| crystal | system | theory | remark | result |
|---|---|---|---|---|
| Pca2_1 HfO2 (110) slab in vacuum (8 cation layers) | bulk P along [001], 3 surface oxygen per face per 36 Å² cell replaced, each by 2 fluorine atoms | r²SCAN+rVV10 | not checked against measurements; it may have no barrier to the lower form; only metastable; the k-mesh can miss a band edge | ionisation potential averaged over the two faces 9.96 eV; mean electron affinity of the two faces 4.96 eV; calculated band gap E_g (counting any surface states) 5.0 eV |
| T-phase (P42/nmc) Hf0.5Zr0.5O2 (100) film with 8 layers of metal ions and vacuum on both sides | hkl for a 3.6 × 3.6 × 5.2 Å cell, Hf/Zr planes alternating, 3 × (O → 2 F) per face per 37 Å² | r²SCAN+rVV10 | the same calculation in HSE06 missed its lab check; it may have no barrier to the lower form; only metastable; the k-mesh can miss a band edge | bulk-referenced IP of the surface with the higher vacuum energy 9.95 eV; ionization energy from the bulk VBM at the surface with the lower vacuum level 9.29 eV |